Computed values

Within r²SCAN+rVV10, neutral V(Cd) in MgCdZnO3 in P6_3mc, No. 186 (cell size N_atoms = 48) (remark: doubtful: the moment doesn't fit the electron count, so bands are partly filled on this k-mesh) is found to have a net spin magnetisation per cell of 1.746 Bohr magnetons and a max. atomic spin moment ms of 0.460 Bohr magnetons.

Within N12-SX, ZnInNO in Pca2_1, No. 29 is found to have a calculated E_gap of 1.5 eV.